DFT results

Task: estimate the DFT-HSE06 result for a neutral interstitial hydrogen atom in Cr3GaHfSe8 (R3m) (26-atom supercell, referenced to the pure elements) (remark: doubtful: it includes the strain energy of another functional's geometry).
Answer: E_f 0.98 eV

Task: estimate the DFT-r2SCAN result for a neutral interstitial boron atom in TiIr2Ga (I4/mmm) (32-atom supercell, referenced to the pure elements).
Answer: E_f 1.86 eV

Task: estimate the DFT (LDA) result for a neutral missing tellurium atom (site 1 of 2) in ordered In0.5Ga0.5Se0.75Te0.25 (P3m1) (48-atom supercell, referenced to the pure elements) (remark: doubtful: it includes the strain energy of another functional's geometry).
Answer: E_f 2.47 eV

Q: What does DFT-r2SCAN give for a neutral interstitial fluorine atom in ordered In0.5Al0.5P (Cm) (36-atom supercell, referenced to the pure elements)?
A: The E_f is -2.14 eV.

Task: estimate the PET-OMat-S (machine-learned potential) result for a neutral Rh vacancy in TiRhCu4 (F-43m) (24-atom cell, from the pure elements).
Answer: E_f 2.24 eV

Task: estimate the optB88-vdW result for a neutral interstitial hydrogen atom in Ba2Pd6AlB (C2/m) (30-atom supercell, referenced to the pure elements) (remark: doubtful: it includes the strain energy of another functional's geometry).
Answer: E_f 0.26 eV

Task: estimate the r²SCAN+rVV10+SOC result for a neutral missing niobium atom (site 2 of 3) in TaNb3V2C3 (P3m1) (36-atom supercell, referenced to the pure elements) (remark: doubtful: it includes the strain energy of another functional's geometry).
Answer: E_f 4.84 eV

Task: estimate the DFT-PBEsol result for a neutral missing tungsten atom in tungsten tetrachloride (C2/m) (supercell of 40 atoms, under chlorine-rich conditions) (remark: doubtful: it includes the strain energy of another functional's geometry).
Answer: E_f -0.78 eV

Task: estimate the DFT-PBEsol result for a neutral missing sodium atom in sodium iodate (Pnma) (40-atom supercell, referenced to the pure elements).
Answer: E_f 4.87 eV

Task: estimate the DFT-HSE06 result for a neutral O vacancy (site 1 of 2) in NaScPb2O6 (R3) (30-atom cell, from the pure elements) (remark: doubtful: it includes the strain energy of another functional's geometry).
Answer: E_f 1.82 eV

Q: What does DFT-HSE06 give for a neutral O vacancy (next to 2 Ge) in Sr2GeO4 (I4/mmm) (35-atom cell, from the pure elements)?
A: The E_f is 4.88 eV.

Q: What does DFT-r2SCAN give for neutral niobium on the bismuth site in bismuth niobate (I41/a) (24-atom supercell, referenced to the pure elements)?
A: The E_f is -1.29 eV.

Q: What does DFT-r2SCAN give for neutral germanium on the magnesium site (next to 8 Au and 6 Mg) in Mg4Au3Ge (P4/mmm) (32-atom supercell, referenced to the pure elements)?
A: The E_f is 1.76 eV.

Q: What does SevenNet-l3i5 (machine-learned potential) give for neutral palladium on the zinc site (site 2 of 3) in ordered Mg0.25Zn0.75Pd (P4/mmm) (32-atom supercell, referenced to the pure elements)?
A: The E_f is 0.21 eV.

Task: estimate the PBEsol+D3 result for neutral indium on the arsenic site (site 1 of 5) in In2Ga5P2As5 (Cm) (42-atom supercell, referenced to the pure elements) (remark: doubtful: it includes the strain energy of another functional's geometry).
Answer: E_f 2.51 eV

Task: estimate the DFT-r2SCAN result for a neutral missing barium atom in BaAuZn2Ge (I4mm) (25-atom supercell, referenced to the pure elements).
Answer: E_f 3.41 eV

Task: estimate the DFT-PBEsol result for neutral nickel on the platinum site (next to 4 Fe, 4 Ni and 4 Pt) in Fe2Pt3Ni3 (F222) (32-atom supercell, referenced to the pure elements) (remark: doubtful: it relaxed to a cell whose proportions differ from the given one's by over 8%).
Answer: E_f 0.20 eV

Task: estimate the DFT-PBEsol result for a neutral H interstitial in V15Pt (Pm-3m) (32-atom cell, V-rich).
Answer: E_f -0.41 eV

Task: estimate the r²SCAN+D3(BJ)-ATM result for a neutral missing indium atom (site 2 of 2) in In4Al3Sb7 (Imm2) (28-atom supercell, referenced to the pure elements) (remark: doubtful).
Answer: E_f 2.89 eV

Task: estimate the DFT (LDA) result for a neutral missing rubidium atom in ordered Cs0.5Rb0.5H (Cmmm) (+1.2% biaxial (110) strain, 32-atom supercell, elemental reference states).
Answer: E_f 2.52 eV

Q: What does DFT-r2SCAN give for a neutral interstitial hydrogen atom in ordered Sc0.625In0.25Al0.125N (P2/m) (32-atom supercell, referenced to the pure elements)?
A: The E_f is 1.51 eV.

Task: estimate the PET-OMat-S (machine-learned potential) result for a neutral missing cobalt atom in RhCo2Al4 (R-3m) (28-atom supercell, referenced to the pure elements).
Answer: E_f 0.85 eV

Q: What does DFT-r2SCAN give for neutral manganese on the lanthanum site in orthorhombic lanthanum manganite (40-atom supercell, referenced to the pure elements) (remark: doubtful)?
A: The E_f is 5.44 eV.

Q: What does DFT-PBEsol give for neutral silicon on the germanium site (site 3 of 3) in ordered Ge0.1875Si0.8125 (Pmm2) (supercell of 32 atoms, under germanium-rich conditions)?
A: The E_f is -0.04 eV.